formula; symmetry; system; method; remark; result
Zr₆CO₂; -; thin (10-10)-oriented layer, ≈15-Å-thick layer, indices in the ordered crystal's lattice basis; HSE06; -; mean density of states in a window of roughly ±0.2 eV centred on EF 0.544 states/eV per atom
Ti₃Ni₃Ge₂Si; No. 189; -; LDA; -; mean density of states in a window of roughly ±0.2 eV centred on EF 0.707 states/eV per atom
BaIrIn₂(11-20) surface; No. 160; 9.3 Å thin film; PBEsol; -; mean density of states in a window of roughly ±0.2 eV centred on EF 0.795 states/eV per atom
dititanium carbide (Ti₂C); -; thin (100)-oriented layer, approximately 10 Å thick, with Ta on the outermost Ti sites; LDA; -; mean density of states in a window of roughly ±0.2 eV centred on EF 0.796 states/eV per atom
MnNiGe(001) surface; No. 62; 3.5 Å thin film; r²SCAN; -; "mean density of states in a window of roughly ±0.2 eV centred on EF 0.418 states/eV per atom; spin polarisation of the electronic states near the Fermi level -38.82 %; maximum spin magnetic moment on a single atom 4.219 Bohr magnetons"
Mn3Co; P4/mmm; -; vdW-DF-C09; doubtful; "mean density of states in a window of roughly ±0.2 eV centred on EF 0.955 states/eV per atom; Fermi-surface average of vF 2.043 10⁵ m/s; spin polarisation of the electronic states near the Fermi level 67.60 %; maximum spin magnetic moment on a single atom 2.381 Bohr magnetons"
WIr₃Co₂; -; thin (110)-oriented layer, film thickness ~8 Å, plane indexed on the ordered lattice, Ru replacing the outermost Co atoms; PBEsol; -; "mean density of states in a window of roughly ±0.2 eV centred on EF 1.276 states/eV per atom; spin polarisation of the electronic states near the Fermi level -15.42 %; maximum spin magnetic moment on a single atom 0.902 Bohr magnetons"
SrRuP(100) surface; No. 129; 6.0 Å thin film; PBEsol; -; mean density of states in a window of roughly ±0.2 eV centred on EF 0.853 states/eV per atom